(100) tetragonal YSc2Sb3 surface (space group I4/mmm), film 8.4 angstroms in thickness; GGA-PBEsol; density of states within about 0.2 eV of the Fermi energy: 0.318 states/eV per atom
hexagonal barium iridate (BaIrO3) (space group P6_3mc), (11-20) facet, film 11.4 angstroms in thickness; r2SCAN+D3(BJ); density of states within about 0.2 eV of the Fermi energy: 0.399 states/eV per atom
Cr3Rh4 (space group I4/mmm); HSE; density of states within about 0.2 eV of the Fermi energy: 0.661 states/eV per atom
Zr2Ga (space group P63/mmc), (10-10) surface, 12.5 Å film; r2SCAN+rVV10; density of states within about 0.2 eV of the Fermi energy: 1.144 states/eV per atom
(0001) trigonal Rh7Ni2 surface (space group P-31m), film 12.8 angstroms in thickness; HSE; density of states within about 0.2 eV of the Fermi energy: 0.394 states/eV per atom; spin polarisation in the vicinity of the Fermi level: -11.08 %; highest spin moment of any atom: 1.403 Bohr magnetons
(110) tetragonal Hf5CuZn4 surface (space group P4/mmm), film 9.2 angstroms in thickness; HSE; density of states within about 0.2 eV of the Fermi energy: 0.667 states/eV per atom
(100) orthorhombic HfNiSi3 surface (space group Cmmm), film 3.9 angstroms in thickness; HSE; density of states within about 0.2 eV of the Fermi energy: 0.288 states/eV per atom
cubic MgZrPdCu (space group F-43m); optB88-vdW; density of states within about 0.2 eV of the Fermi energy: 0.821 states/eV per atom; mean Fermi velocity ⟨vF⟩: 3.819 10⁵ m/s
(11-20) rhombohedral Mg3Au2Ag2 surface (space group R-3m), film 9.2 angstroms in thickness; TASK (remark: doubtful); density of states within about 0.2 eV of the Fermi energy: 0.262 states/eV per atom
(100) tetragonal Co2PdSi2 surface (space group P4/mbm), film 13.2 angstroms in thickness; HSE (remark: doubtful: the cells may be in different spin or electronic states, so their differences needn't come from the stated change); density of states within about 0.2 eV of the Fermi energy: 0.421 states/eV per atom
Hf4GeC2Bi (space group P-6m2), (11-20) surface, 8.3 Å film; AM05; density of states within about 0.2 eV of the Fermi energy: 0.470 states/eV per atom
(110) tetragonal Ta4Rh surface (space group I4/m), film 5.0 angstroms in thickness; MS1; density of states within about 0.2 eV of the Fermi energy: 1.468 states/eV per atom